{"formula": "TaAs", "sg": "I41md", "case": "anion: As", "xc": "DFT (r2SCAN)", "energy change on hydrolysis to give AsH₃ [eV per H₂O]": -0.65}